Computed values

GeBi2I2 in R-3m, No. 166, isolated sheet, 1L nanosheet by PBE+D3(BJ) => formation energy -0.3 eV/atom
NaLaOSe in R3m, neutral Na vacancy, 28-atom cell, from the pure elements by LDA (remark: doubtful: it includes the strain energy of another functional's geometry) => E_form 2.5 eV
ScBi2SbTe6, Pb substituting for Bi (site 2 of 2) in a sheet, 1 in 4 by r²SCAN+rVV10 (remark: doubtful) => work function 5.3 eV
TaMoSSe3 in P3m1, neutral Se vacancy (site 1 of 3), 24-atom cell by PBE+D3(BJ) => mean radial displacement of the defect's first coordination shell (positive outward) -0.042 Å, maximum host-atom displacement Δr_max 0.045 Å